At the DFT-HSE06 level, a near-interface V_Si in the HfO2/SiO2/Si(110) gate stack (0.8 Å into the Si from interface 1, the upper (110) face of Si against SiO2, at a site bonded to 1 O + 3 Si) (remark: one site in one model; one charge is only metastable; includes a wider rearrangement of the stack; this method missed its lab check) shows a vertical level above valence band of Si (charge +2 to +1) of 0.11 eV, a relaxation energy after the vertical transition (charge +2 to +1) of 0.22 eV and a mass-weighted displacement ΔQ between the charge states (+2/+1) of 2.9 amu^½ Å.